Computed values

amorphous InGaZnO4 (cooled at 270 K/ps), O atom (bonded to 1 Ga and 2 Zn; 2.83 Å from the defect) at interstitial H (charge -1; as H on metal; nearest metals In at 1.7 Å, Zn at 3.0 Å, Ga at 3.2 Å, Zn at 3.4 Å and Zn at 3.5 Å); r2SCAN (remark: not checked against measurements; a learned potential made the glass; usually not the lowest form at this charge; without the cell's charged background, about 0.2 eV higher per unit of positive charge; with the core hole its sign may differ); initial-state O 1s core-level shift (CLS) from the mean O binding energy in the defect-free film: 0.12 eV; change in the atom's initial-state O 1s binding energy on introducing the defect: -0.17 eV